DFT results

the reaction SiBr* → Br* + Si* on Si-terminated TaSi2(10-12) / rev-vdW-DF2 (remark: the saddle has no imaginary mode on a rigid slab; an earlier saddle may be higher) / Si-Br bond length in the transition state (breaking bond) 3.04 Å / net Bader charge of the adsorbate at the transition state -0.55 e / zero-point energy contribution to the forward activation barrier -0.02 eV
SiBrN(CH3)2(a) → SiN(CH3)2(a) + Br(a) on the Si-terminated (10-12) face of NbSi2 / rev-vdW-DF2 / Si-Br bond length in the transition state (breaking bond) 2.75 Å / modulus of the imaginary harmonic frequency of the transition structure on a rigid slab 58 cm-1 / net Bader charge of the adsorbate at the transition state -0.50 e / zero-point energy contribution to the forward activation barrier -0.04 eV
SiBr3(ads) → SiBr2(ads) + Br(ads) on hexagonal MoSi2(10-11) (Si termination) / rev-vdW-DF2 (remark: the surface itself rearranges) / Si-Br bond length in the transition state (breaking bond) 2.90 Å / modulus of the imaginary harmonic frequency of the transition structure on a rigid slab 111 cm-1 / net Bader charge of the adsorbate at the transition state -0.56 e / zero-point energy contribution to the forward activation barrier -0.02 eV
splitting of adsorbed SiBrCl3 into adsorbed SiCl3 and one bromine adatom on the silicon-terminated (210) face of TiSi (axis lengths b < c < a) / rev-vdW-DF2 / Si-Br bond length in the transition state (breaking bond) 2.31 Å / modulus of the imaginary harmonic frequency of the transition structure on a rigid slab 74 cm-1 / net Bader charge of the adsorbate at the transition state -0.18 e / zero-point energy contribution to the forward activation barrier -0.02 eV
SiHBr(a) → SiH(a) + Br(a) on the Si-terminated (110) face of Mo3Si / rev-vdW-DF2 / Si-Br bond length in the transition state (breaking bond) 2.83 Å / modulus of the imaginary harmonic frequency of the transition structure on a rigid slab 129 cm-1 / net Bader charge of the adsorbate at the transition state -0.40 e / zero-point energy contribution to the forward activation barrier -0.03 eV
the reaction SiH2Br* → SiH2* + Br* on Si-terminated C54-TiSi2(111) / rev-vdW-DF2 / Si-Br bond length in the transition state (breaking bond) 3.13 Å / modulus of the imaginary harmonic frequency of the transition structure on a rigid slab 28 cm-1 / net Bader charge of the adsorbate at the transition state -0.60 e / zero-point energy contribution to the forward activation barrier -0.02 eV